Calculated properties

Q: What does PBEsol+D3 give for Li2SnF6 (space group R3) (constrained to the Li2PbF6 lattice) (remark: doubtful)?
A: The hole mass (harmonic mean over directions) is 7.620 m_e.

Task: estimate the N12 result for C4H3N3 (space group Pc) (uniaxial strain ∥ [001]: +3%) (remark: doubtful).
Answer: mean electron effective mass 3.45 m_e

Task: estimate the PBEsol result for Ir3Cd7 (space group Im-3m).
Answer: volume 20.5 Å³/atom

Task: estimate the HISS result for W3Co2Al3 (space group P-62m) (biaxial ε_∥ = +1.2%, (11-20) plane).
Answer: volume 14.1 Å³/atom

Task: estimate the r2SCAN+D3(BJ) result for C16H8N2 (space group P-1) (under 2 GPa pressure).
Answer: calculated smallest direct gap 1.403 eV

Experiment gives SiC (P63mc) a static permittivity of 9.7 (4H, 300 K).
Task: estimate the r²SCAN result for 4H-SiC (initial structure: P63mc).
Answer: static dielectric constant 10.0

Q: What does HSE06+D3(BJ) give for C12H16CdN2O8 (space group C2/m) (remark: doubtful: it includes the strain energy of another functional's geometry)?
A: The formation energy is -0.56 eV/atom.

Task: estimate the r²SCAN result for stannite Cu2ZnGeSe4 (space group I-42m) (+3% uniaxial strain along [110]).
Answer: energy relative to the unstrained cell 4.792 meV/atom and uniaxial stress, positive in tension 2.328 GPa